Simulation summary

r2SCAN run on amorphous 1:1:2 indium-gallium-zinc oxide, O atom (bonded to 3 In and 1 Zn; 2.81 Å from the defect) at an O vacancy (charge +2; the missing O was bonded to 2 In and 2 Zn; nearest metals Zn at 2.3 Å, In at 2.3 Å, In at 2.4 Å, Zn at 2.9 Å and Zn at 3.2 Å) (remark: such values missed their lab check; a learned potential made the glass; includes a lasting rearrangement of the glass) finished: ¹⁷O quadrupolar coupling constant C_Q = 1.91 MHz, quadrupolar asymmetry parameter ηQ = 0.63
HSE06 on r²SCAN geometries run on amorphous InGaZnO4, O atom (bonded to 1 In, 2 Ga and 1 Zn; 2.49 Å from the defect) at an O vacancy with one H 4.1 Å away (charge -1; as H on metal; the missing O was bonded to 2 Ga and 1 Zn; the metals nearest to the vacant site are In at 2.0 Å, In at 2.1 Å, In at 2.4 Å, Ga at 2.8 Å and Ga at 3.5 Å) (remark: such values missed their lab check; a learned potential made the glass; it may ionize in a larger cell; metals trap two of the electrons, and in HSE06 such forms are almost never as stable as charge +1) finished: ¹⁷O quadrupolar coupling constant C_Q = 1.66 MHz
r2SCAN run on non-crystalline Ga-Zn oxide of metal composition Ga:Zn = 1:5, O atom (bonded to 1 Ga and 2 Zn; 2.94 Å from the defect) at an O vacancy holding two H (charge 0; as two H on metals; the missing O was bonded to 1 Ga and 3 Zn; nearest metals Ga at 1.6 Å, Zn at 2.1 Å, Zn at 2.2 Å, Zn at 3.0 Å and Zn at 3.5 Å) (remark: such values missed their lab check; a learned potential made the glass; includes a lasting rearrangement of the glass) finished: ¹⁷O quadrupolar coupling constant C_Q = 3.96 MHz, quadrupolar asymmetry parameter ηQ = 0.06
HSE06 on r²SCAN geometries run on amorphous 3:2:1 indium-gallium-zinc oxide, O atom (bonded to 1 In, 2 Ga and 1 Zn; 3.29 Å from the defect) at interstitial H (charge +1; as a hydroxyl; nearest metals In at 2.4 Å, In at 2.6 Å, Ga at 3.0 Å, In at 3.1 Å and In at 3.3 Å) (remark: such values missed their lab check; a learned potential made the glass) finished: ¹⁷O quadrupolar coupling constant C_Q = 3.95 MHz
HSE06 on r²SCAN geometries run on am-Ga2O3, O atom (bonded to 3 Ga; 2.53 Å from the defect) at an O vacancy with one H 2.5 Å away (charge -1; as H on metal; the missing O was bonded to 3 Ga; the metals nearest to the vacant site are Ga at 1.1 Å, Ga at 1.6 Å, Ga at 2.5 Å, Ga at 3.1 Å and Ga at 3.4 Å) (remark: such values missed their lab check; a learned potential made the glass; metals trap two of the electrons) finished: ¹⁷O quadrupolar coupling constant C_Q = 5.67 MHz
r2SCAN run on non-crystalline Ga-Zn oxide of metal composition Ga:Zn = 5:1, O atom (bonded to 3 Ga; 3.08 Å from the defect) at an O vacancy (charge 0; the missing O was bonded to 3 Ga; nearest metals Ga at 1.5 Å, Ga at 1.5 Å, Ga at 2.4 Å, Ga at 2.9 Å and Ga at 3.3 Å) (remark: such values missed their lab check; a learned potential made the glass) finished: ¹⁷O quadrupolar coupling constant C_Q = 4.96 MHz, quadrupolar asymmetry parameter ηQ = 0.29
HSE06 on r²SCAN geometries run on amorphous 5:1:6 indium-gallium-zinc oxide, O atom (bonded to 2 In and 2 Zn; 3.49 Å from the defect) at an O vacancy (charge +2; the missing O was bonded to 1 In, 1 Ga and 2 Zn; nearest metals Zn at 1.9 Å, Zn at 2.2 Å, Ga at 2.4 Å, In at 2.6 Å and Zn at 3.1 Å) (remark: such values missed their lab check; a learned potential made the glass) finished: ¹⁷O quadrupolar coupling constant C_Q = 2.23 MHz
r2SCAN run on non-crystalline Ga-Zn oxide of metal composition Ga:Zn = 1:2, O atom (bonded to 2 Ga and 1 Zn at 1.87 to 1.90 Å), defect-free, melt-quenched sample 5 (remark: such values missed their lab check; a learned potential made the glass) finished: ¹⁷O quadrupolar coupling constant C_Q = 4.56 MHz, quadrupolar asymmetry parameter ηQ = 0.28